First-principles data

| Compound | Symmetry | System | Theory | Remark | net magnetic moment μ [μ_B/atom] |
|---|---|---|---|---|---|
| NaCuF3 (sodium copper fluoride) | Pnma, orthorhombic | (100) slab, 8.3 Å slab | HSE | - | 0.20 |
| CoPd intermetallic | - | film with its surfaces parallel to the (0001) planes, t_film ≈ 8 Å, surface ∥ parent {111}_cubic | rMS-RPBEl | - | 1.10 |
| PuOCl | P4/nmm, tetragonal | - | optB86b-vdW+U | - | 1.67 |
| Ta2VFe intermetallic | P4/mmm, tetragonal | - | r²SCAN | - | 0.07 |
| MnAl intermetallic | Pm-3m, cubic | (110) slab, 14.4 Å slab | GGA-PBEsol | - | 1.06 |
| Ru2Co3 intermetallic | - | film with its surfaces parallel to the (001) planes, ≈13-Å-thick layer, film plane {110} in the underlying cubic frame, outermost Ru exchanged for Ir | DFT-LDA | - | 0.78 |
| Co3NiAu2Cu2N2 | Fmmm, orthorhombic | - | TASK | - | 0.52 |
| Mn2Ag2AlS6 (manganese silver aluminum sulfide) | C2/m, monoclinic | (110) slab, 9.7 Å slab | GGA-PBEsol | - | 0.55 |
| double perovskite Sr2IrCuO6 | - | - | r²SCAN | not the ground state | 0.40 |
| CoAg3Cu2 intermetallic | P3m1, trigonal | (11-20) slab, 4.1 Å slab | HSE | - | 0.35 |
| Co3Ni intermetallic | P6_3/mmc, hexagonal | - | r²SCAN | - | 1.50 |
| LiTiFePt | F-43m | (110) surface, 4.2 Å film | GGA-PBEsol | doubtful | 0.34 |
| TiGe2 (titanium germanide) | - | film with its surfaces parallel to the (0001) planes, thickness of about 11 Å, with substitution of the outermost Ti by V | GGA-PBEsol | - | 0.17 |
| GdCuGa3 | I4mm | - | PBEsol+U | - | 1.43 |
| BaMnAs2O8 | C2/m, monoclinic | - | OFR2 | not the ground state | 0.25 |
| Nb10FeCo intermetallic | I4/mmm, tetragonal | - | MS0 | - | 0.13 |
| NbRh intermetallic | - | film with its surfaces parallel to the (001) planes, thickness of about 11 Å, with substitution of the outermost Nb by V | GGA-PBEsol | - | 0.29 |
| Fe3Ni4Ga intermetallic | I4/mmm, tetragonal | (100) slab, 7.1 Å slab | GGA-PBEsol | - | 1.26 |
| Co2Ag | P-3m1 | (10-10) surface, 9.1 Å film | r²SCAN | - | 1.26 |
| Rh5CoAl4 intermetallic | P4/mmm, tetragonal | (110) slab, 6.3 Å slab | r²SCAN | - | 0.34 |
| TiNb2Mn3 intermetallic | P4/mmm, tetragonal | (110) slab, 8.5 Å slab | r²SCAN | doubtful | 0.53 |
| SmRu2Ge2 (samarium ruthenium germanide) | I4/mmm, tetragonal | (100) slab, 4.2 Å slab | GGA-PBEsol | doubtful | 0.88 |
| CoPt3Ni2 intermetallic | C2/m, monoclinic | (100) slab, 12.9 Å slab | DFT-LDA | - | 0.70 |
| LiCrBr4 (lithium chromium bromide) | P2/m, monoclinic | freestanding sheet, 2L | HSE | - | 0.50 |